- BiNiO3 (space group P-1): r2SCAN+U electron density of states mass 1.1 m_e, effective density of conduction states at 300 K 2.8e+19 per cm³, distance to the next conduction band of its spin 0.23 eV, distance to the conduction bottom of the other spin 0.08 eV, hole mass 3.4 m_e, hole density of states mass 3.7 m_e
- trigonal Ti4Zn2CN (space group P-3m1): r2SCAN meta-GGA interband ε2 (3 eV) 13, interband ε2 (5 eV) 12
- orthorhombic Y-Ir-Zn compound YIrZn (space group Cmcm): r2SCAN meta-GGA interband ε2 (3 eV) 14, interband ε2 (5 eV) 6.8
- monoclinic Sc-Zr-Au compound ScZrAu2 (space group Pm): r2SCAN meta-GGA interband ε2 (3 eV) 11, interband ε2 (5 eV) 5.5